Computed values

formula  space group  case  functional  remark  surface energy σ [J m-2]
TiCo2Al2  I4mm  (110) surface, 11.9 Å film  SOGGA  doubtful: it includes the strain energy of another functional's geometry  2.3
monoclinic As1 Cd1 Sb1 Sn1 (010)  #9  17.9 Å film  r2SCAN  -  0.5
cubic Fe1 Ta1 (110)  #221  4.3 Å film  PET-OMat-S (machine-learned potential)  -  2.2
orthorhombic Co2 In1 Y1 (001)  #51  7.1 Å film  HISS  doubtful: it includes the strain energy of another functional's geometry  1.0
Mn2Fe2Co  R3m  (11-20) surface, 4.8 Å film  PBEsol  doubtful  3.1
tetragonal Na4 Se4 Sn1 (101)  #114  10.8 Å film  vdW-DF3-opt1  doubtful: it includes the strain energy of another functional's geometry  0.3
tetragonal Pd1 Ru4 Si5 (110)  #123  4.1 Å film  optB88-vdW  doubtful: it includes the strain energy of another functional's geometry  1.5
hexagonal Al1 C2 S1 Ti4 (112̄0)  #187  6.2 Å film  GAM  doubtful: it includes the strain energy of another functional's geometry  2.3
HfNi2Cu  I4/mmm  (100) surface, 7.5 Å film  LDA  doubtful: it includes the strain energy of another functional's geometry  2.5
Sn5STe4  R-3m  (11-20) surface, 4.4 Å film  r2SCAN  doubtful: it includes the strain energy of another functional's geometry  0.1
cubic Co1 Ir1 Zn1 Zr1 (110)  #216  10.8 Å film  MACE-MPA-0 (machine-learned potential)  -  1.7
hexagonal Cr1 Ru3 (112̄0)  #187  8.0 Å film  r2SCAN  -  3.1
monoclinic Al3 Ga8 (100)  #12  12.8 Å film  TM  doubtful: it includes the strain energy of another functional's geometry  1.0
cubic CoAl (cobalt aluminide)  #198  (001) surface plane, 4.5 Å film  EAM (force field)  doubtful  2.1
hexagonal In1 Mg1 Zn1 (112̄0)  #187  9.3 Å film  LDA  doubtful: it includes the strain energy of another functional's geometry  0.8
monoclinic ordered In₀.₂Ga₀.₈As (010)  #8  8.1 Å film  PBEsol  -  0.6